DFT results

At the r²SCAN level, Y8Sn5P (I-4) shows an Y 4d orbital occupancy per atom of 2.0, an occupied Y 4d band centre relative to EF of -2.25 eV, a Sn 5s orbital occupancy per atom of 1.3, an occupied Sn 5s band centre relative to EF of -7.55 eV, a Sn 5p orbital occupancy per atom of 3.2 and an occupied Sn 5p band centre relative to EF of -2.11 eV. At the r²SCAN level, LaPd6Al12 (R-3m) shows an Al 3p orbital occupancy per atom of 2.1 and an occupied Al 3p band centre relative to EF of -3.82 eV. At the r²SCAN level, tetragonal B4PtY (I4/mmm) shows an Y 4d orbital occupancy per atom of 1.8, an occupied Y 4d band centre relative to EF of -4.19 eV, a Pt 5d orbital occupancy per atom of 8.6, an occupied Pt 5d band centre relative to EF of -4.93 eV, a B 2p orbital occupancy per atom of 2.5 and an occupied B 2p band centre relative to EF of -5.37 eV. At the r²SCAN level, tetragonal AsLa2Pt4Sb3 (P-4m2) shows a Sb 5s orbital occupancy per atom of 1.6, an occupied Sb 5s band centre relative to EF of -10.33 eV, a Sb 5p orbital occupancy per atom of 3.4, an occupied Sb 5p band centre relative to EF of -4.20 eV, an As 4s orbital occupancy per atom of 1.7 and an occupied As 4s band centre relative to EF of -11.41 eV. At the r²SCAN level, orthorhombic LaN5Si3 (P212121) shows a N 2p orbital occupancy per atom of 4.5 and a centre of gravity of the occupied N 2p states with respect to the top of the valence band of -3.13 eV. At the r²SCAN level, La5RhAg2 (Pnma) shows an Ag 4d orbital occupancy per atom of 9.7 and an occupied Ag 4d band centre relative to EF of -5.09 eV. According to r2SCAN+U, orthorhombic BaLa2NiO5 (Immm) has a Ni 3d orbital occupancy per atom of 8.2, a centre of gravity of the occupied Ni 3d states with respect to the top of the valence band of -2.79 eV, an O 2p orbital occupancy per atom of 5.0 and a centre of gravity of the occupied O 2p states with respect to the top of the valence band of -1.94 eV. At the r²SCAN level, tetragonal AlCu2InPt2Zr2 (P-4m2) shows a Zr 4d orbital occupancy per atom of 3.2, an occupied Zr 4d band centre relative to EF of -2.78 eV, a Pt 5d orbital occupancy per atom of 8.9, an occupied Pt 5d band centre relative to EF of -3.94 eV, a Cu 3d orbital occupancy per atom of 9.7 and an occupied Cu 3d band centre relative to EF of -3.14 eV. At the r²SCAN level, tetragonal lanthanum iron oxyarsenide shows an As 4s orbital occupancy per atom of 1.7, a centre of gravity of the occupied As 4s states with respect to the top of the valence band of -11.31 eV, an As 4p orbital occupancy per atom of 4.1, a centre of gravity of the occupied As 4p states with respect to the top of the valence band of -3.22 eV, an O 2p orbital occupancy per atom of 4.7 and a centre of gravity of the occupied O 2p states with respect to the top of the valence band of -3.99 eV. According to r²SCAN, hexagonal Ga3OTi5 (P63/mcm) has an O 2p orbital occupancy per atom of 4.9 and an occupied O 2p band centre relative to EF of -6.75 eV. At the r²SCAN level, Mg3Pd4Si (I4/mmm) shows a Pd 4d orbital occupancy per atom of 9.5, an occupied Pd 4d band centre relative to EF of -3.54 eV, a Si 3p orbital occupancy per atom of 3.2 and an occupied Si 3p band centre relative to EF of -4.03 eV. At the r²SCAN level, tetragonal lanthanum tungsten nitride (P4mm) shows a N 2p orbital occupancy per atom of 4.0 and an occupied N 2p band centre relative to EF of -3.09 eV. According to r2SCAN+rVV10, C3H7NO2 (Pna21) has a C 2p orbital occupancy per atom of 2.6, a centre of gravity of the occupied C 2p states with respect to the top of the valence band of -4.75 eV, a H 1s orbital occupancy per atom of 0.6, a centre of gravity of the occupied H 1s states with respect to the top of the valence band of -5.53 eV, an O 2p orbital occupancy per atom of 4.7 and a centre of gravity of the occupied O 2p states with respect to the top of the valence band of -2.51 eV. At the r2SCAN+rVV10 level, rhombohedral Cl6Li2Ti (R-3) shows a Ti 3d orbital occupancy per atom of 2.4, a Cl 3p orbital occupancy per atom of 5.5 and a centre of gravity of the occupied Cl 3p states with respect to the top of the valence band of -1.61 eV. According to r2SCAN+rVV10, rhombohedral ordered Cs0.625Rb0.375Br (R-3m) has a Cs 5p orbital occupancy per atom of 6.0, a centre of gravity of the occupied Cs 5p states with respect to the top of the valence band of -6.27 eV, a Rb 4p orbital occupancy per atom of 6.0, a centre of gravity of the occupied Rb 4p states with respect to the top of the valence band of -8.78 eV, a Br 4p orbital occupancy per atom of 5.8 and a centre of gravity of the occupied Br 4p states with respect to the top of the valence band of -0.34 eV. According to r2SCAN+rVV10, orthorhombic Se6TlU2 (Immm) has a Se 4p orbital occupancy per atom of 4.2 and an occupied Se 4p band centre relative to EF of -2.81 eV. According to r²SCAN, orthorhombic calcium silicon nitride (Pna21) has a Si 3p orbital occupancy per atom of 1.2, a centre of gravity of the occupied Si 3p states with respect to the top of the valence band of -4.43 eV, a N 2p orbital occupancy per atom of 4.7 and a centre of gravity of the occupied N 2p states with respect to the top of the valence band of -2.47 eV. At the r²SCAN level, rhombohedral LaNi2Pt (R-3m) shows a Pt 5d orbital occupancy per atom of 9.0 and an occupied Pt 5d band centre relative to EF of -3.62 eV. According to r²SCAN, monoclinic As6CoRh (C2/m) has an As 4p orbital occupancy per atom of 3.3 and an occupied As 4p band centre relative to EF of -4.15 eV. At the r²SCAN level, tetragonal ordered Sr0.5Ca0.5Sn (P4/mmm) shows a Sn 5s orbital occupancy per atom of 1.7, an occupied Sn 5s band centre relative to EF of -7.09 eV, a Sn 5p orbital occupancy per atom of 3.5 and an occupied Sn 5p band centre relative to EF of -1.88 eV. At the r²SCAN level, Na2CaPbF8 (Pmmm) shows a Pb 6s orbital occupancy per atom of 0.8, a centre of gravity of the occupied Pb 6s states with respect to the top of the valence band of -7.45 eV, a Pb 6p orbital occupancy per atom of 0.7, a centre of gravity of the occupied Pb 6p states with respect to the top of the valence band of -4.38 eV, a F 2p orbital occupancy per atom of 5.7 and a centre of gravity of the occupied F 2p states with respect to the top of the valence band of -2.31 eV. At the r²SCAN level, tetragonal Au2NpSi2 (I4/mmm) shows a Np 6d orbital occupancy per atom of 2.5, an occupied Np 6d band centre relative to EF of -3.40 eV, a Np 5f orbital occupancy per atom of 4.2, an occupied Np 5f band centre relative to EF of -1.02 eV, an Au 5d orbital occupancy per atom of 9.6 and an occupied Au 5d band centre relative to EF of -5.70 eV. According to r2SCAN+rVV10, rhombohedral ordered Sn0.25Ge0.75Te (R3m) has a Sn 5s orbital occupancy per atom of 1.8, a centre of gravity of the occupied Sn 5s states with respect to the top of the valence band of -6.66 eV, a Sn 5p orbital occupancy per atom of 2.1, a Ge 4s orbital occupancy per atom of 1.9, a centre of gravity of the occupied Ge 4s states with respect to the top of the valence band of -7.97 eV and a Ge 4p orbital occupancy per atom of 2.2. At the r²SCAN level, Gd2BiO2 (I4/mmm) shows a Gd 5d orbital occupancy per atom of 1.4, an occupied Gd 5d band centre relative to EF of -4.38 eV, a Gd 4f orbital occupancy per atom of 7.1, an occupied Gd 4f band centre relative to EF of -5.08 eV, a Bi 6s orbital occupancy per atom of 1.8 and an occupied Bi 6s band centre relative to EF of -10.57 eV. At the r²SCAN level, orthorhombic Au3La3Ni (Imm2) shows a La 5d orbital occupancy per atom of 2.2, an occupied La 5d band centre relative to EF of -2.33 eV, a La 4f orbital occupancy per atom of 0.2, an occupied La 4f band centre relative to EF of -2.15 eV, a Ni 3d orbital occupancy per atom of 8.9 and an occupied Ni 3d band centre relative to EF of -1.58 eV. At the r2SCAN+rVV10 level, monoclinic Ca2La3Te6Y (C2/m) shows a La 5d orbital occupancy per atom of 2.2, a La 4f orbital occupancy per atom of 0.2, an occupied La 4f band centre relative to EF of -2.24 eV, an Y 4d orbital occupancy per atom of 2.2, a Te 5s orbital occupancy per atom of 1.7 and an occupied Te 5s band centre relative to EF of -12.36 eV. According to r²SCAN, diaspore (AlO(OH)) (Pnma) has an Al 3p orbital occupancy per atom of 0.7, a centre of gravity of the occupied Al 3p states with respect to the top of the valence band of -3.84 eV, an O 2p orbital occupancy per atom of 5.1, a centre of gravity of the occupied O 2p states with respect to the top of the valence band of -2.93 eV, a H 1s orbital occupancy per atom of 0.4 and a centre of gravity of the occupied H 1s states with respect to the top of the valence band of -6.49 eV. According to r²SCAN, half-Heusler MgPdSb has a Pd 4d orbital occupancy per atom of 9.5, an occupied Pd 4d band centre relative to EF of -3.43 eV, a Sb 5s orbital occupancy per atom of 1.7, an occupied Sb 5s band centre relative to EF of -9.58 eV, a Sb 5p orbital occupancy per atom of 4.0 and an occupied Sb 5p band centre relative to EF of -3.06 eV. At the r²SCAN level, Sr2AuIn7 (P4mm) shows an Au 5d orbital occupancy per atom of 9.6, an occupied Au 5d band centre relative to EF of -4.91 eV, an In 5s orbital occupancy per atom of 1.2, an occupied In 5s band centre relative to EF of -5.69 eV, an In 5p orbital occupancy per atom of 2.3 and an occupied In 5p band centre relative to EF of -2.99 eV. At the r²SCAN level, hexagonal H3O9P3Sc2 (P63/m) shows a Sc 3d orbital occupancy per atom of 1.1, a centre of gravity of the occupied Sc 3d states with respect to the top of the valence band of -2.88 eV, a H 1s orbital occupancy per atom of 1.1, a centre of gravity of the occupied H 1s states with respect to the top of the valence band of -3.24 eV, a P 3p orbital occupancy per atom of 1.4 and a centre of gravity of the occupied P 3p states with respect to the top of the valence band of -4.66 eV. At the r2SCAN+U level, triclinic O14P4PbV2 (P-1) shows a P 3p orbital occupancy per atom of 1.1, a centre of gravity of the occupied P 3p states with respect to the top of the valence band of -7.12 eV, an O 2p orbital occupancy per atom of 5.0 and a centre of gravity of the occupied O 2p states with respect to the top of the valence band of -4.74 eV. According to r²SCAN, orthorhombic CaNi (Pnma) has a Ni 3d orbital occupancy per atom of 9.1 and an occupied Ni 3d band centre relative to EF of -1.62 eV.